[HSE06 hybrid DFT] triclinic Mg4SiGe3P2As6 in P1, triclinic: mean distance from Ge to its 4 nearest neighbours = 2.406 Å
[r2SCAN meta-GGA] rhombohedral Ti2GaC in R3m, rhombohedral: density of states within about 0.4 eV of the Fermi level = 0.372 states/eV per atom
[r2SCAN+D3(BJ)] FeOCl-type ZrNCl (remark: doubtful): hole mass (harmonic mean over directions) = 0.716 m_e
[HSE06 hybrid DFT] Mg2Hg4S2TeSe3 in P1: mean distance from Se to its 4 nearest neighbours = 2.642 Å
[PET-OMAD-S (machine-learned potential)] tetragonal WS2O in P4/mmm, tetragonal (remark: doubtful: the cell and its end members may not have kept one structure): energy of mixing from WO3 and WS3 in the Pm-3m structure = -4.448 meV/atom
[r2SCAN meta-GGA] chalcopyrite CuAlSe2 in I-42d, tetragonal, Al-site Ir (Ir_Al), 1 in 10: calculated widest gap near the Fermi level = 0.400 eV, calculated gap between filled and empty levels = 0.000 eV; vs measured: undoped CuAlSe2 (chalcopyrite, I-42d): band gap = 2.7 eV (direct)
[optB86b-vdW] tetragonal YMn2Si2 in I4/mmm, tetragonal, (100) facet, 7.7 Å film: calculated band gap = 0.00 eV
[r2SCANh] cubic TiCoCuSn in F-43m, cubic (remark: doubtful): calculated widest gap near the Fermi level = 0.494 eV, calculated gap between filled and empty levels = 0.494 eV
[DFT (PBEsol)] tetragonal Sc5As4S in I4/m, tetragonal: lowest optical phonon at the zone centre (negative if imaginary) = 109.1 cm⁻¹
[HSE06 hybrid DFT] GeSc2Te4 in I-4m2: calculated smallest direct gap = 0.852 eV
[HSE06 hybrid DFT] trigonal NbS in P3m1, trigonal, Nb-site Mo (Mo_Nb), 1 in 18: substitution energy = 1.60 eV
[PET-OMat-S (machine-learned potential)] TlCuS in P4/nmm, Pd substituting for Cu, 1 in 8 (remark: doubtful: it includes the strain energy of another functional's geometry): substitution energy = 0.12 eV
[DFT-LDA] hexagonal ZnTe in P6422, hexagonal, Zn-site C (C_Zn), 1 in 12 (remark: doubtful: it includes the strain energy of another functional's geometry): substitution energy = 5.33 eV
[DFT (PBEsol)] Rb2MgCl2Br2 in I4/mmm: calculated smallest direct gap = 4.402 eV
[sX-LDA] monoclinic Al2Te3 in Cc, monoclinic, (010) facet, 12.7 Å film: calculated smallest direct gap = 1.694 eV; vs measured: bulk Al2Te3 (wurtzite, P63mc): optical gap = 2.2 eV (300 K)
[DFT (PBEsol)] tetragonal ordered NiGa0.8Al0.2 in P4/mmm, tetragonal, (110) facet, 4.1 Å film: density of states within about 0.2 eV of the Fermi level = 0.682 states/eV per atom